First-principles data

| formula | symmetry | case | functional | remark | interaction energy of the pair (negative for attraction) [eV] |
|---|---|---|---|---|---|
| Co1 Cr7 Mo2 Sc2 | P2_1 | middle pair | DFT (LDA) | doubtful: it includes the strain energy of another functional's geometry | -0.140 |